First-principles data

## BaRh₂Ge₄S₆(010) surface (space group Pbca, No. 61), outermost layer a half-occupied layer of Ba, subsurface S, from the bulk band edges
HSE06 results
electron affinity: 0.56 eV

## K₂NdP₂S₇(102̄) surface (space group P2₁/c, No. 14), outermost layer K, subsurface S, from the bulk band edges
r²SCAN+rVV10 results
remark: 4f levels left out
electron affinity: 2.67 eV

## Y₃Ru₄Ge₁₃(110) surface (space group Pm3̄n, No. 223), outermost layer a half-occupied layer of Ru₂Ge, subsurface 3 Ge
r²SCAN results
surface energy: 1.13 J/m²

## AsS2 (space group P21), As vacancy, site 2a at 0.27 0.28 0.94
HSE06 results
remark: From another starting structure this defect rearranged the whole cell, so a lower form exists, its energies are upper limits, and its levels may be wrong
transition level above valence band (+1/-1): 1.12 eV
transition level below conduction band (+1/-1): 0.94 eV

## TbTaO4 (space group C2/c), W on Ta's site
r²SCAN with HSE06 band edges results
remark: further charges may be stable
unpaired electrons (charge +1): 0.00
unpaired electrons (charge 0): 1
unpaired electrons (charge -1): 2
unpaired electrons (charge -3): 0.00

## Y₂ZnO₄ (space group C2/m, No. 12), interstitial H atom (Hᵢ), defect formation energy minimized over growth conditions
r²SCAN with HSE06 band edges results
formation energy with Fermi level at valence band top (charge +1): -1.79 eV
formation energy with Fermi level at valence band top (charge -1): 3.68 eV

## AlTiN₂(100) surface (space group P4/mmm, No. 123), outermost layer a half-occupied layer of TiN, subsurface AlN
r²SCAN results
surface energy: 2.48 J/m²

## HfAu4Zn (space group C2/m), (001) surface, ending in half a plane of Zn over Au
r²SCAN results
surface energy: 1.04 J/m²